Computed values

## monoclinic C3BrN (P2_1/m), at 3 GPa
rVV10 results
remark: without LO-TO splitting
ω_max(Γ): 2238 cm-1

## Ir2Cu2Ag (C2/m)
r²SCAN results
average of the 12 shortest interatomic distances from the Ag site: 2.720 Å

## ZrCdIn2 (P4/mmm)
PBEsol results
average DOS within approximately ±0.2 eV of the Fermi level: 0.322 states/eV per atom
arithmetic mean of the Voigt and Reuss shear moduli: 48.83 GPa
polycrystalline Young's modulus (Hill): 124.3 GPa
elastic tensor component C11: 147.5 GPa
elastic tensor component C12: 62.08 GPa
elastic tensor component C13: 61.13 GPa

## Sr2GeSe3 (P-3m1)
PBEsol results
remark: without LO-TO splitting
ω_max(Γ): 184 cm-1

## LiN3 (R-3m)
mBEEF results
remark: doubtful
hole conductivity effective mass (directional harmonic mean): 2.148 m_0

## MgZnSi2P4 (Cm)
r²SCAN results
ΔHf: -0.39 eV/atom

## monoclinic CuMgKS2 (P2/c), at 4.5 GPa
HISS results
remark: without LO-TO splitting
ω_max(Γ): 440 cm-1

## orthorhombic CrNb5 (Cmmm)
PBEsol results
remark: without LO-TO splitting
ω_max(Γ): 247 cm-1

## Ag2Zn2TeO6 (C2/m)
HSE06 results
calculated band gap: 1.98 eV

## trigonal V2SnSrO8 (P-3m1)
PBEsol results
remark: without LO-TO splitting
ω_max(Γ): 979 cm-1

## CaCd3 (Pm-3m)
LDA results
mean atomic volume: 22.8 Å³ per atom

## tetragonal PtVTi2 (P4/mmm), on the lattice of Hf2VPt
r²SCAN results
average distance from each atom to its closest neighbor: 2.834 Å
average of the 14 shortest interatomic distances from the Ti site: 3.031 Å